DFT results

[HSE06 on r²SCAN geometries] InGaZnO4 in the amorphous phase, O atom (bonded to 2 In, 1 Ga and 1 Zn at 1.85 to 2.55 Å), melt-quench model no. 3, without defects (remark: such values missed their lab check; a learned potential made the glass): ¹⁷O QCC (C_Q) = 2.97 MHz